DFT results

## Fe2Pd8Te (C2/m)
r2SCAN + SOC results
magnetic anisotropy constant: 0.023 MJ/m³
magnetic anisotropy energy: 0.012 meV per magnetic atom

## ZrTiCo2 (P4/mmm)
r2SCAN + SOC results
magnetic anisotropy constant: -0.15 MJ/m³
magnetic anisotropy energy: -0.029 meV per magnetic atom

## FePd5Pt6 (Cmmm)
r2SCAN + SOC results
magnetic anisotropy constant: 3.43 MJ/m³
magnetic anisotropy energy: 3.8 meV per magnetic atom
magnetic anisotropy field: 19 T

## CoNi4Ga5 (P4/mmm)
r2SCAN + SOC results
magnetic anisotropy constant: -0.024 MJ/m³
magnetic anisotropy energy: -0.018 meV per magnetic atom

## NiRhCu4 (P4/mmm)
r2SCAN + SOC results
magnetic anisotropy constant: 2.72 MJ/m³
magnetic anisotropy energy: 1.2 meV per magnetic atom
spin magnetisation: 0.12 T

## Mo8Mn (I4/mmm)
r2SCAN + SOC results
magnetic anisotropy constant: -0.28 MJ/m³
magnetic anisotropy energy: -0.24 meV per magnetic atom

## Co4Ni (Immm)
r2SCAN + SOC results
magnetic anisotropy constant: 0.018 MJ/m³
magnetic anisotropy energy: 0.0012 meV per magnetic atom
measured: Co0.8Ni0.2 (alloy, hcp, P63/mmc): magnetic anisotropy constant = 0.17 MJ/m³ (single crystal, K1 (Ku1), minor fcc phase present, torque magnetometry)

## Fe5Co3 (Imm2)
r2SCAN + SOC results
magnetic anisotropy constant: 0.10 MJ/m³
magnetic anisotropy energy: 0.0072 meV per magnetic atom
bound on the energy product: 194 kJ/m³

## Cr4Ru (I4/m)
r2SCAN + SOC results
magnetic anisotropy constant: -2.16 MJ/m³
magnetic anisotropy energy: -0.22 meV per magnetic atom

## trivanadium tetrasulfide (C2/m)
r2SCAN + SOC results
magnetic anisotropy constant: 0.14 MJ/m³
magnetic anisotropy energy: 0.033 meV per magnetic atom

## Fe2Co4GaSi (R-3m)
r2SCAN + SOC results
magnetic anisotropy constant: 0.016 MJ/m³
magnetic anisotropy energy: 0.0014 meV per magnetic atom

## Sc2ZrCo2 (P4/mbm)
r2SCAN + SOC results
magnetic anisotropy constant: 0.13 MJ/m³
magnetic anisotropy energy: 0.036 meV per magnetic atom

## AuRuF6 (C2/m)
r2SCAN + SOC results
magnetic anisotropy constant: 0.22 MJ/m³
magnetic anisotropy energy: 0.15 meV per magnetic atom

## Ti2MnFe (P4/mmm)
r2SCAN + SOC results
magnetic anisotropy constant: 0.053 MJ/m³
magnetic anisotropy energy: 0.0086 meV per magnetic atom

## Co2FeGe (P4/mmm)
r2SCAN + SOC results
magnetic anisotropy constant: -0.70 MJ/m³

## MnH2I2 (C2/m)
r2SCAN + SOC results
magnetic anisotropy constant: 0.0012 MJ/m³
magnetic anisotropy energy: 0.0010 meV per magnetic atom